DFT results

The removal of one surface atom as SiH(g) on initially bare Si(111), with adatoms and rest atoms (2×2), after adsorbing 7.8 H per nm² (1.53 nm² cell) was studied in RPBE//r2SCAN+rVV10 (remark: not checked against measurements; a rebuilt layer, which a real surface needn't reach; an upper bound), where its lowest removal energy found among the sites, with any ligands supplied by the surface equals 5.05 eV.
The initial uptake of tricarbonyl(trimethylenemethane)ruthenium after the inhibitor acetylacetone (enol) (100 Pa; a layer with a one-molecule gap in each cell wherever it stays) on bare Ru(0001) as against amorphous SiO2 with 4.1 × 10¹⁴ OH/cm² (precursor gas at 10 Pa) was studied in transition-state theory on r2SCAN+rVV10 (no better than guessing on published processes) (remark: this method missed its lab check on sticking probabilities; first steps on ideal surfaces, not a film's selectivity; one patch of a glass that a learned potential made; the limits are for a further step that takes 1 s or no time; the reference surface relaxed to a lower form; the slab has a lower form; this approach missed its lab check on selectivity; uptake on Ru(0001) is rough), where its minimum log10 ratio of the uptake rate on Ru(0001) to that on SiO2 at 250 °C equals 7.2, its minimum log10 ratio of the uptake rate on Ru(0001) to that on SiO2 at 350 °C equals 6.9, its upper bound on log10 of the uptake-rate ratio, Ru(0001) to SiO2, at 250 °C equals 8.7 and its upper bound on log10 of the uptake-rate ratio, Ru(0001) to SiO2, at 350 °C equals 10.2.
The reaction Ru(tmm)(CO)3 → Ru(tmm)(CO)2* + CO (Ru(tmm)(CO)3 = tricarbonyl(trimethylenemethane)ruthenium) on amorphous HfO2 with 6.7 OH per nm² (1.19 nm² cell, gas at 10 Pa) was studied in transition-state theory on optB88-vdW//r2SCAN+rVV10 (remark: r2SCAN+rVV10 missed its lab check on sticking probabilities; one patch of a glass that a learned potential made; with estimated vibrations), where its Arrhenius activation energy E_a with the adsorbed state as initial state, T = 250 °C equals 1.50 eV, its log10 of the first-order rate constant for reaction of the adsorbed species, in s⁻¹, at 250 °C equals -1.8, its log10 of the back-reaction rate constant in s⁻¹ at 250 °C equals 9.4 and its log10 of the reactive sticking coefficient at 250 °C equals -10.8.
Within HSE06 on r2SCAN geometries, an O atom (bonded to 1 In, 1 Ga and 1 Zn; 2.65 Å from the defect) at an O vacancy holding one H (charge +1; as H on metal; the missing O was bonded to 2 In and 1 Zn; nearest metals In at 1.9 Å, Zn at 2.3 Å, In at 2.6 Å, Ga at 2.9 Å and Ga at 3.3 Å) in amorphous In-Ga-Zn oxide (In:Ga:Zn = 3:2:1) (remark: such values missed their lab check; a learned potential made the glass; includes a lasting rearrangement of the glass) is found to have a ¹⁷O quadrupolar coupling constant C_Q of 4.55 MHz.
the first intermediate (IM1) of the aqueous WO2(OH)-OWO2OH + HCl reaction (W–O cleavage, WO3 cluster model) (3 further explicit waters, etchant at 1 mol/L, its parts already together, a path on which the metal first binds the new group; at this point: with the bond whole and a new group other than water on the metal) was studied in B3LYP-D4/C-PCM, where its W–O_LG distance (LG: leaving group) equals 1.959 Å, its W–Cl distance to the incoming group equals 2.398 Å and its angle θ between the newly formed bond and the bond to the leaving group (LG) equals 156 °.
Within LDA, cerium-doped tetragonal-phase ZrO2 (P42/nmc), doping level 12.5% of cation sites (0 GPa, Zr28Ce4O64 quasirandom supercell, single configuration) is found to have a minimum pseudocubic lattice parameter of 5.073 Å, a length of the middle pseudocubic axis of 5.079 Å and a longest pseudocubic axis of 5.131 Å.
A K interstitial defect in N2OSi2 (space group Cmc21) was studied in DD-RSH-CAM, where its K–O nearest-neighbour bond length for charge +1 equals 2.42 Å.
Substitutional Ag on the Ti site in rutile (O2Ti) (spin-polarized, total moment 0 μB at charge state +1 and 1 μB at charge state 0) was studied in DD-r2SCAN (remark: the same atoms are lower as another defect; depends on the cell's size), where its charge-state transition level (+/0) referenced to the VBM equals 0.73 eV and its charge-state transition level (+/0) under the CBM equals 2.74 eV.
interstitial H near the interface of amorphous ZrO2 on amorphous SiO2 (1.3 Å into the amorphous SiO2 from interface 1, bonded to 1 O at charge +1, bonded to 1 Si at charge -1, Fermi level at the VBM of amorphous ZrO2, against H2 molecules) was studied in r²SCAN (remark: one site in one model; the H stays a proton, with its electrons on the stack's own atoms; not checked against measurements), where its defect formation energy E_f for q = 0 equals 1.92 eV.
one extra Co atom in amorphous SiC:H containing 42% H (q = +2, average of the lowest-energy sites of the cells) was studied in r²SCAN (remark: the glass is a bond-switching model; charge or spin leaves the guest in some cells), where its total spin magnetic moment equals 1 μ_B.
gaseous FeI⁻ (quintet, anion of: iron monoiodide) was studied in ωB97X-D3(BJ), where its net Hirshfeld charge on the Fe atom equals -0.49 e, its net Hirshfeld charge on the I atom equals -0.51 e, its unpaired spin population on iron from Hirshfeld analysis equals 3.89 and its unpaired spin population on iodine from Hirshfeld analysis equals 0.11.
Within r2SCAN+rVV10, Mg-doped wurtzite Al0.75Sc0.25N with 12.5% cation substitution and compensating N vacancies on 4.17% of N sites (0 GPa, Al30Sc12Mg6N46 quasirandom supercell, single configuration) (remark: not checked against measurements) is found to have an a-axis length of 3.272 Å and a c-axis lattice constant of 4.998 Å.